Calculated properties

## GaAl₇N₈ (gallium aluminum nitride) in Cm, #8, C atom occupying a Ga lattice site, ordered alloy
r²SCAN results
minimum C–N interatomic distance in charge state +1: 1.56 angstrom
off-center displacement of C (charge state +1): 0.01 angstrom
minimum C–N interatomic distance in charge state 0: 1.49 angstrom
off-center displacement of C (charge state 0): 0.62 angstrom
minimum C–N interatomic distance in charge state -1: 1.56 angstrom
off-center displacement of C (charge state -1): 0.97 angstrom

## h-boron nitride, C interstitial
r2SCAN+rVV10 results
remark: this charge state isn't settled
minimum C–N interatomic distance in charge state 0: 1.47 angstrom